DFT results

Compound; Space group; Case; Method; Distance from the Cr atom to its nearest neighbour, P (charge +2) [Å]; Distance from the Cr atom to its nearest neighbour, P (charge +1) [Å]
In4AsP3; P-43m; Cr in an interstitial position (Cr_i), ordered alloy; DD-RSH-CAM; 2.49; 2.55